Within BLYP+SOC, Ti3MoAl2 [P4/mmm] is found to have a density of states within about 0.2 eV of the Fermi level of 0.644 states/eV per atom.

Ba2HfTaO6 [Fm-3m] was studied in DFT-r2SCAN, where its density of states within about 0.2 eV of the Fermi level equals 0.203 states/eV per atom.

Within DFT-r2SCAN, YScSi2 [Amm2] (on the lattice of YScGe2) is found to have a density of states within about 0.2 eV of the Fermi level of 0.538 states/eV per atom and a mean Fermi velocity of 4.251 10⁵ m/s.

VAgAl2 [P4/mmm] was studied in DFT-HSE06, where its density of states within about 0.2 eV of the Fermi level equals 0.259 states/eV per atom.

Within DFT-r2SCAN, RuGaGe [F-43m] is found to have a density of states within about 0.2 eV of the Fermi level of 0.544 states/eV per atom and a mean Fermi velocity of 7.259 10⁵ m/s.

Within DFT (LDA), Sc2ZnAl [P4/mmm] is found to have a density of states within about 0.2 eV of the Fermi level of 0.653 states/eV per atom and a mean Fermi velocity of 3.334 10⁵ m/s.

HgMn3STe3 [Amm2] was studied in AM05 (remark: not the ground state), where its density of states within about 0.2 eV of the Fermi level equals 0.221 states/eV per atom, its spin polarisation near the Fermi level equals -5.75 % and its largest spin moment on one atom equals 4.284 μB.

Ti3Ir2In3 [P-62m] was studied in DFT-PBEsol, where its density of states within about 0.2 eV of the Fermi level equals 0.463 states/eV per atom, its shear modulus (Hill average) equals 74.86 GPa, its Young's modulus (Hill average) equals 193.0 GPa, its elastic constant C11 equals 254.8 GPa, its elastic constant C12 equals 121.7 GPa and its elastic constant C13 equals 89.49 GPa.

SrGa2Ge2 [P-3m1] was studied in DFT (LDA), where its density of states within about 0.2 eV of the Fermi level equals 0.203 states/eV per atom.

LaSc2Si3 [P4/mmm] (on the lattice of LaSc2Al3) was studied in DFT (LDA), where its density of states within about 0.2 eV of the Fermi level equals 0.884 states/eV per atom.

W2TiSiC4 [P3m1] (+2% biaxial strain in the (0001) plane) was studied in HISS, where its density of states within about 0.2 eV of the Fermi level equals 0.366 states/eV per atom, its energy relative to the unstrained cell equals 11.44 meV/atom and its mean in-plane stress, positive in tension equals 7.390 GPa.

Hf2TaNbC4 [P2/m] was studied in DFT-r2SCAN, where its density of states within about 0.2 eV of the Fermi level equals 0.290 states/eV per atom.